First-principles data

Au3Si (space group P63/mmc) | DFT (PBEsol) | density of states within about 0.2 eV of the Fermi level 0.306 states/eV per atom
CuNi4Al5 (space group P4/mmm) | hybrid DFT (HSE06) | density of states within about 0.2 eV of the Fermi level 0.271 states/eV per atom
Pt2B (space group P63/mmc), biaxially strained by +1.5% in the (0001) plane | HISS+SOC | density of states within about 0.2 eV of the Fermi level 0.454 states/eV per atom | energy relative to the unstrained cell 6.060 meV/atom | mean in-plane stress, positive in tension 5.133 GPa
Pt2CuAl (space group P4/mmm) | r2SCAN+SOC | density of states within about 0.2 eV of the Fermi level 0.194 states/eV per atom